DFT results

| Compound | Space group | Method | Remark | ΔH_mix relative to SrAl2Te4 (P4/nbm) and SrAl2Se4 (P4/nbm) [meV per atom] |
|---|---|---|---|---|
| SrAl2TeSe3 | Aem2, No. 39 | HSE06 | doubtful: it includes the strain energy of another functional's geometry | 15.60 |